DFT results

amorphous InGaZnO4 of low density (4.75 g/cm³), In atom (with a share of the trapped electrons; neighbours O at 2.13, 2.15 and 2.16 Å; nearest metal Zn at 2.51 Å; 2.85 Å from the defect) at interstitial H (charge -1; as a hydroxyl; nearest metals Ga at 2.4 Å, In at 2.5 Å, Zn at 2.7 Å, In at 2.9 Å and In at 3.0 Å) by HSE06 ΔSCF on r2SCAN geometries (remark: not checked against measurements; a learned potential made the glass; metals trap two of the electrons, and in HSE06 such forms are almost never as stable as charge +1; without the cell's charged background, about 0.2 eV higher per unit of positive charge) => core-level In 3d binding-energy shift (relative to its element's mean in the defect-free film) -0.67 eV